{"formula": "gas-phase dissociation [(GaBr3)2]⁺ → GaBr3⁺ + GaBr3", "xc": "ωB97M-V//ωB97X-D3(BJ)", "remark": "not checked against measurements", "dissociation energy (T = 0 K) [eV]": 1.72}